DFT results

When As replacing O (AsO) in bixbyite In2O3 (charge +2, spin 1/2, about C1 symmetry, nucleus: In with 5 O at 2.09 to 2.24 Å and 1 As at 2.76 Å, 2.76 Å from the atom with the most spin) is calculated with HSE (remark: this charge is never the stable one; the isotropic part lacks core polarization), the smallest-magnitude principal value of the ¹¹⁵In hyperfine tensor is -27.9 MHz, the A(¹¹⁵In) principal value (second largest in magnitude) is 28.7 MHz and the principal ¹¹⁵In hyperfine coupling constant of largest magnitude is -30.8 MHz.